According to r²SCAN+rVV10, interstitial Ti in wurtzite CdS (P63mc) has a Ti–S nearest-neighbour bond length for charge +3 of 2.39 angstrom, a Ti–S nearest-neighbour bond length for charge +2 of 2.69 angstrom and a Ti–S nearest-neighbour bond length for charge +1 of 2.73 angstrom. According to hybrid DFT (HSE06), free-standing 2H-WS<sub>2</sub> monolayer with Ti at the W site (remark: such sites, shapes and spins missed their lab check) has a d(Ti–S) to the nearest neighbour at q = +1 of 2.41 angstrom, an atomic charge of Ti by Bader partitioning, total charge +1 of 1.73 e, a d(Ti–S) to the nearest neighbour at q = 0 of 2.40 angstrom, an atomic charge of Ti by Bader partitioning, total charge 0 of 1.71 e, a total spin moment, charge state -1 of 1 μB and a d(Ti–S) to the nearest neighbour at q = -1 of 2.41 angstrom.